r²SCAN+rVV10 run on C₁₀H₁₆N₈O₃ (I4₁, no. 80) finished: average electron effective mass = 22.00 mₑ